DFT results

Task: estimate the PBEsol on HSE06 geometries result for Pd replacing Hf (Pd<sub>Hf</sub>) in monoclinic hafnium(IV) oxide (space group P2<sub>1</sub>/c) (charge +2, spin 1, about C1 symmetry, nucleus: O with 1 Pd at 2.10 Å and 3 Hf at 2.20 to 2.46 Å, 3.14 Å from the atom with the most spin).
Answer: isotropic ¹⁷O HFCC -4.23 MHz, anisotropic ¹⁷O hyperfine coupling constant b (A∥ = a + 2b) -4.58 MHz, eQV_zz/h at the ¹⁷O nucleus -5.12 MHz and N↑ − N↓ in the atom's Voronoi cell 0.060 electrons

Task: estimate the r2SCAN on HSE06 geometries result for Hg replacing Al (Hg<sub>Al</sub>) in α-aluminum(III) oxide (charge +1, spin 1, about C3 symmetry, nucleus: O with 3 Al at 1.84 to 1.97 Å and 1 Hg at 2.06 Å, 2.06 Å from the atom with the most spin, mean of 3 alike) (remark: in a test radical the isotropic part was over 25% off the all-electron value).
Answer: isotropic ¹⁷O HFCC -23.5 MHz and anisotropic ¹⁷O hyperfine coupling constant b (A∥ = a + 2b) -18.9 MHz

Q: What does HSE06 give for Y replacing Zr (Y<sub>Zr</sub>) in monoclinic zirconium(IV) oxide (space group P2<sub>1</sub>/c) (charge +1, spin 1, about C1 symmetry, nucleus: O with 3 Zr at 2.09 to 2.40 Å and 1 O at 2.26 Å, 2.68 Å from the atom with the most spin) (remark: a lower, rearranged state exists)?
A: The isotropic ¹⁷O HFCC is -33.6 MHz, the anisotropic ¹⁷O hyperfine coupling constant b (A∥ = a + 2b) is -36.5 MHz, the eQV_zz/h at the ¹⁷O nucleus is -7.76 MHz, the EFG asymmetry parameter η is 0.24, the N↑ − N↓ in the atom's Voronoi cell is 0.542 electrons and the integrated s spin density inside the atomic PAW sphere is 0.012 electrons.